compound, case, theory, remark, result
NH-decorated O vacancy near the interface of orthorhombic Hf₀.₅Zr₀.₅O₂(100) on an amorphous Al₂O₃ layer, 0.0 Å from interface 1 on the amorphous Al₂O₃ side, HISS, one site in one model; a metastable level in HSE06; the passivant doesn't stay bonded at the defect; the same calculation in HSE06 missed its lab check, trap level E_t(+2/+1) referenced to E_V of orthorhombic Hf₀.₅Zr₀.₅O₂ 2.54 eV; trap level E_t(+1/0) referenced to E_V of orthorhombic Hf₀.₅Zr₀.₅O₂ 2.53 eV
Zr_Si near the o-Hf₀.₅Zr₀.₅O₂(100)/a-SiO₂ interface, "d = 1.1 Å from interface 1 into a-SiO₂, local coordination 4 × O", HSE06, one site in one model; involves a charge at which the stack's own anions bond to each other; this method missed its lab check, trap level E_t(+2/0) referenced to E_V of orthorhombic Hf₀.₅Zr₀.₅O₂ 1.30 eV; E_C − ε(+2/0) for orthorhombic Hf₀.₅Zr₀.₅O₂ 4.26 eV; defect level (+2/0) above E_V of a-SiO₂ 1.84 eV; energy from the +2/0 transition level up to the amorphous SiO₂ CBM 5.63 eV